First-principles data

When the (100) surface plane of HfPd4In3 (I4/mmm) (6.9 Å slab) is calculated with DFT-r2SCAN, the surface energy σ is 1.11 J/m².
When V_W^0 in WAl3 (Pmm2) (W-rich limit, 32-atom supercell) is calculated with r2SCAN+SOC (remark: doubtful: it includes the strain energy of another functional's geometry), the E_form is 1.32 eV.
When the (110) surface plane of AuCu8 (I4/mmm) (10.9 Å slab) is calculated with DFT-r2SCAN, the electron work function is 4.49 eV.
We ran PET-OMAD-S (machine-learned potential) on a neutral Ta vacancy (next to 4 C and 2 N) in Ta4WC2N3 (Cm) (30-atom cell, from the pure elements) and found that its E_form is 4.97 eV.